Computed values

As measured, Y2O3 (Ia-3) has a Young's modulus of 176 GPa (ceramic). As measured, Y2O3 (cubic, Ia-3) has a shear modulus of 65.5 GPa (polycrystal, 298 K, resonance). Within DFT-r2SCAN, A-type yttrium oxide in P-3m1, #164 is found to have a GH of 52.28 GPa, a Young's modulus (Voigt–Reuss–Hill average) of 140.8 GPa, a C11 of 263.4 GPa, a C12 of 149.2 GPa, a C13 of 101.6 GPa and a C33 of 184.9 GPa.
Within PET-OMat-S (machine-learned potential), tetragonal Ta3Ni2 in I4/mmm, #139 is found to have a GH of 42.69 GPa, a Young's modulus (Voigt–Reuss–Hill average) of 119.3 GPa, a C11 of 223.9 GPa, a C12 of 212.8 GPa, a C13 of 153.4 GPa and a C33 of 264.1 GPa.
Within PET-OMAD-S+D3(BJ) (machine-learned potential), tetragonal ordered AgAl0.5Ga0.5S2 in I-4, #82 (superlattice with 1/1 periodicity) is found to have a GH of 14.11 GPa, a Young's modulus (Voigt–Reuss–Hill average) of 39.88 GPa, a highest Γ-point phonon frequency of the simulation cell of 440.6 cm⁻¹, a Hill-averaged Poisson ratio of 0.413, a longitudinal acoustic velocity (polycrystalline average) of 4.588 km s⁻¹ and a transverse sound velocity vt of the polycrystalline aggregate of 1.764 km s⁻¹.
Within EAM (force field), orthorhombic Mo2NiPt in Pmm2, #25 (superlattice with 1/1 periodicity) is found to have a GH of 16.23 GPa, a Young's modulus (Voigt–Reuss–Hill average) of 46.76 GPa, a highest Γ-point phonon frequency of the simulation cell of 199.8 cm⁻¹, a Hill-averaged Poisson ratio of 0.441, a longitudinal acoustic velocity (polycrystalline average) of 3.512 km s⁻¹ and a transverse sound velocity vt of the polycrystalline aggregate of 1.141 km s⁻¹.
orthorhombic Fe2CoNi2Ir7 in Cmm2, #35 (superlattice with 2/2 periodicity) was studied in MACE-MPA-0 (machine-learned potential), where its GH equals 139.8 GPa, its Young's modulus (Voigt–Reuss–Hill average) equals 360.9 GPa, its Hill-averaged Poisson ratio equals 0.290, its longitudinal acoustic velocity (polycrystalline average) equals 5.286 km s⁻¹, its transverse sound velocity vt of the polycrystalline aggregate equals 2.873 km s⁻¹ and its Debye temperature from elastic wave velocities equals 402.3 K.
orthorhombic CrFePt6 in Pmma, #51 (superlattice with 2/2 periodicity) was studied in PET-OMat-S (machine-learned potential), where its GH equals 82.91 GPa, its Young's modulus (Voigt–Reuss–Hill average) equals 216.1 GPa, its Hill-averaged Poisson ratio equals 0.303, its longitudinal acoustic velocity (polycrystalline average) equals 4.061 km s⁻¹, its transverse sound velocity vt of the polycrystalline aggregate equals 2.159 km s⁻¹ and its Debye temperature from elastic wave velocities equals 291.8 K.
orthorhombic KRbTiCl5 in Pmmm, #47 (superlattice with 1/1 periodicity) was studied in MACE-MPA-0 (machine-learned potential), where its GH equals 5.12 GPa, its Young's modulus (Voigt–Reuss–Hill average) equals 13.83 GPa, its highest Γ-point phonon frequency of the simulation cell equals 307.9 cm⁻¹, its Hill-averaged Poisson ratio equals 0.351, its longitudinal acoustic velocity (polycrystalline average) equals 3.091 km s⁻¹ and its transverse sound velocity vt of the polycrystalline aggregate equals 1.480 km s⁻¹.
monoclinic HfZrFe7 in C2/m, #12 (superlattice with 2/2 periodicity) was studied in PET-OMat-S (machine-learned potential), where its GH equals 48.97 GPa, its Young's modulus (Voigt–Reuss–Hill average) equals 132.3 GPa, its Hill-averaged Poisson ratio equals 0.351, its longitudinal acoustic velocity (polycrystalline average) equals 4.853 km s⁻¹, its transverse sound velocity vt of the polycrystalline aggregate equals 2.324 km s⁻¹ and its Debye temperature from elastic wave velocities equals 327.2 K.
tetragonal ordered Mo0.5W0.5FePt2 in P4/mmm, #123 (superlattice with 1/1 periodicity) was studied in PET-OMat-S (machine-learned potential), where its GH equals 111.9 GPa, its Young's modulus (Voigt–Reuss–Hill average) equals 286.7 GPa, its C11 equals 430.4 GPa, its C12 equals 61.79 GPa, its C13 equals 159.4 GPa and its C33 equals 345.4 GPa.
tetrataenite (NiFe) was studied in MEAM (force field), where its GH equals 70.91 GPa, its Young's modulus (Voigt–Reuss–Hill average) equals 188.0 GPa, its C11 equals 332.9 GPa, its C12 equals 90.92 GPa, its C13 equals 111.0 GPa and its C33 equals 325.6 GPa.
Within MACE-MPA-0 (machine-learned potential), AgCuAuI4 in I-4 is found to have a GH of 4.78 GPa, a Young's modulus (Voigt–Reuss–Hill average) of 12.62 GPa, a C11 of 15.96 GPa, a C12 of 11.37 GPa, a C13 of 9.13 GPa and a C33 of 14.14 GPa.
Sr2Sb2O4BrCl in Pm (1 + 1 superlattice) was studied in MACE-MPA-0 (machine-learned potential), where its GH equals 18.81 GPa, its Young's modulus (Voigt–Reuss–Hill average) equals 47.93 GPa, its highest Γ-point phonon frequency of the simulation cell equals 602.8 cm⁻¹, its Hill-averaged Poisson ratio equals 0.274, its longitudinal acoustic velocity (polycrystalline average) equals 3.686 km s⁻¹ and its transverse sound velocity vt of the polycrystalline aggregate equals 2.057 km s⁻¹.
BaAu2Al2 in P4/nmm was studied in MACE-MPA-0 (machine-learned potential), where its GH equals 26.99 GPa, its Young's modulus (Voigt–Reuss–Hill average) equals 70.54 GPa, its C11 equals 108.4 GPa, its C12 equals 30.13 GPa, its C13 equals 47.89 GPa and its C33 equals 80.41 GPa.
TaNbB4 in P6/mmm (2 + 2 superlattice) was studied in PET-OMAD-S (machine-learned potential), where its GH equals 187.0 GPa, its Young's modulus (Voigt–Reuss–Hill average) equals 453.5 GPa, its C11 equals 525.7 GPa, its C12 equals 112.5 GPa, its C13 equals 180.3 GPa and its C33 equals 376.8 GPa.
rhombohedral InGaSe3 in R3m, #160 was studied in SevenNet-l3i5+D3(BJ) (machine-learned potential), where its GH equals 14.38 GPa, its Young's modulus (Voigt–Reuss–Hill average) equals 37.84 GPa, its C11 equals 75.09 GPa, its C12 equals 30.43 GPa, its C13 equals 16.99 GPa and its C33 equals 44.38 GPa.
Within PET-OMat-S (machine-learned potential), tetragonal MnFeAl4 in P4/mmm, #123 is found to have a GH of 71.15 GPa, a Young's modulus (Voigt–Reuss–Hill average) of 182.3 GPa, a C11 of 178.5 GPa, a C12 of 140.6 GPa, a C13 of 104.5 GPa and a C33 of 195.3 GPa.